Calculated properties

| Compound | Symmetry | Case | Method | Electron affinity (EA) [eV] | lab value |
|---|---|---|---|---|---|
| Hg<sub>4</sub>ZnSe<sub>5</sub> | R3m | (11-20)-oriented surface, 8.7 Å thick layer | PBEsol | 4.8 | - |
| brookite TiO<sub>2</sub> | - | (010)-oriented surface, 9.3 Å thick layer | PBE | 5.3 | TiO2 (phase not stated): electron affinity 4.2 eV (approximate, solar cell photoanode) |
| PtS<sub>2</sub> | P-3m1 | nanosheet, number of layers: 1 | LDA | 4.8 | - |
| 4H-SnS<sub>2</sub> | - | nanosheet, number of layers: 1 | PBE+D3(BJ) | 5.2 | SnS2 (P-3m1): electron affinity 4.2 eV |